First-principles data

ordered Mg₀.₅Zn₀.₅Te in Pmc2₁, orthorhombic, +2.4% isotropic strain within the (100) plane
functional: r²SCAN
longest distance from Mg to its first shell of neighbours: 2.847 Å
strain normal to the (100) plane: -1.786 %

intermetallic ScPdAg₄ in F4̄3m, cubic
functional: r²SCAN
volume: 18.0 Å³/atom

CdBe₄Te₅ (cadmium beryllium telluride) in I4̄m2, tetragonal
functional: AM05
computed band gap: 1.77 eV

RbMgAgTe₂ (rubidium magnesium silver telluride) in I4̄m2, tetragonal
functional: PBEsol
bulk modulus: 23 GPa

ordered Rb₀.₅K₀.₅HCl₂ in I422, tetragonal
functional: HSE06
computed band gap: 6.77 eV

AuMnS₂ (gold manganese sulfide) in R3̄m, rhombohedral, lattice fixed to that of AuCoS₂
functional: LDA+SOC
magnetic moment: 0.50 μB/atom

ordered In₀.₅Ga₀.₅P₀.₅Sb₀.₅ in R3m, rhombohedral, +3.6% uniaxial deformation along [0001], cell otherwise fixed
functional: PBEsol
lowest optical phonon at the zone centre (negative if imaginary): 34.20 cm⁻¹

Cd₄SnSe₅ (cadmium tin selenide) in I4/mmm, tetragonal
functional: r²SCAN
computed band gap: 0.00 eV

TiAu2Ga in P63/mmc
functional: PBEsol
remark: without LO-TO splitting
highest zone-center phonon: 226 cm-1

BaAlGaSe4 in Ama2
functional: PET-OMat-S (machine-learned potential)
formation energy: -1.20 eV/atom

LaSeCl in F-43m
functional: PBEsol
formation energy: -2.18 eV/atom

intermetallic Mo₇Ir in I4/mmm, tetragonal
functional: r²SCAN
density: 11.59 g/cm³
mean distance to the nearest neighbour: 2.706 Å
lattice constant a: 4.439 Å
lattice constant c: 12.57 Å
mean distance from the Mo site to its 8 nearest neighbours: 2.716 Å